Computed values

1. C₂H₈N₂S₂Zn₂ [Pbca]: r2SCAN+rVV10 closest N–H contact distance 1.02 Å, closest H–C contact distance 1.10 Å, closest N–Zn contact distance 2.09 Å, closest Zn–S contact distance 2.31 Å
2. VTl₄Cl₆ [P4/mnc]: r2SCAN+U+rVV10 closest V–Cl contact distance 2.49 Å, closest Tl–Cl contact distance 3.08 Å
3. RhSn4 [I41/acd]: r²SCAN closest Rh–Sn contact distance 2.75 Å
4. W₂Tl₃Cl₉ [P6₃/mmc]: r2SCAN+U+rVV10 closest W–Cl contact distance 2.41 Å, closest Tl–Cl contact distance 3.25 Å
5. Tl2YPuO6 [Fm-3m]: r²SCAN closest Pu–O contact distance 2.01 Å, closest Y–O contact distance 2.27 Å, closest Tl–O contact distance 3.03 Å
6. PbFr₂S₂ [P2₁/c]: r2SCAN+rVV10 closest Pb–S contact distance 2.63 Å, closest Fr–S contact distance 3.51 Å
7. Y₅LaSb₆ [C2/m]: r2SCAN+rVV10 closest Y–Sb contact distance 3.06 Å, closest La–Sb contact distance 3.18 Å
8. Ba5(BO3)3Cl [C2221]: r²SCAN closest B–O contact distance 1.38 Å, closest Ba–O contact distance 2.58 Å, closest Ba–Cl contact distance 3.07 Å
9. ZrZnGe [I4/mmm]: r²SCAN closest Zr–Ge contact distance 2.71 Å, closest Zn–Ge contact distance 2.74 Å
10. PtAg₂Tl₂O₆ [C2/m]: r²SCAN closest Pt–O contact distance 2.00 Å, closest Ag–O contact distance 2.10 Å, closest Tl–O contact distance 2.26 Å
11. BaSiF₆ [R-3m]: r²SCAN closest Si–F contact distance 1.69 Å, closest Ba–F contact distance 2.90 Å
12. AlZrNi₂ [Fm-3m]: r²SCAN closest Ni–Al contact distance 2.63 Å, closest Ni–Zr contact distance 2.63 Å
13. CrPd8Au2 [C2/m]: r²SCAN closest Cr–Pd contact distance 2.72 Å, nearest-neighbour spacing d(Pd–Pd) 2.72 Å, closest Pd–Au contact distance 2.78 Å
14. Ba3In11 [Immm]: r²SCAN nearest-neighbour spacing d(In–In) 2.93 Å, closest Ba–In contact distance 3.60 Å
15. C6H4Ag2N8 [Pna21]: r2SCAN+rVV10 closest C–H contact distance 1.08 Å, nearest-neighbour spacing d(N–N) 1.17 Å, closest C–N contact distance 1.34 Å, nearest-neighbour spacing d(C–C) 1.38 Å, closest Ag–N contact distance 2.19 Å
16. Na3CrV2Te6 [C2/m]: r2SCAN+rVV10 closest V–Te contact distance 2.73 Å, closest Cr–Te contact distance 2.74 Å, closest Na–Te contact distance 3.14 Å
17. SnIn₆Te₁₀ [C2]: r2SCAN+rVV10 closest In–Te contact distance 2.75 Å, closest Sn–Te contact distance 3.12 Å
18. C₁₄H₁₈Br₄GeN₂ [C2/m]: r2SCAN+rVV10 closest H–C contact distance 1.08 Å, closest N–C contact distance 1.34 Å, nearest-neighbour spacing d(C–C) 1.39 Å, closest N–Ge contact distance 2.11 Å, closest Ge–Br contact distance 2.45 Å
19. Al₂Cu₁₅La₂ [R-3m]: r²SCAN nearest-neighbour spacing d(Cu–Cu) 2.46 Å, nearest-neighbour spacing d(Al–Al) 2.60 Å, closest La–Cu contact distance 3.07 Å
20. ScK₂Cs₃F₉ [P-3m1]: r²SCAN closest Sc–F contact distance 2.02 Å, closest K–F contact distance 2.51 Å, closest Cs–F contact distance 3.26 Å
21. Zn₆PdRhBa₂ [Fm-3m]: r²SCAN closest Rh–Zn contact distance 2.42 Å, closest Pd–Zn contact distance 2.46 Å, closest Ba–Zn contact distance 3.45 Å
22. InZr₂N [Cmcm]: r²SCAN closest Zr–N contact distance 2.24 Å, nearest-neighbour spacing d(In–In) 2.87 Å
23. orthorhombic CuGeO₃ [Pmma]: r2SCAN+U closest Ge–O contact distance 1.74 Å, closest Cu–O contact distance 1.94 Å
24. NpU₂Cs₃S₉ [P-3m1]: r2SCAN+rVV10 closest U–S contact distance 2.55 Å, closest Np–S contact distance 2.67 Å, closest Cs–S contact distance 3.68 Å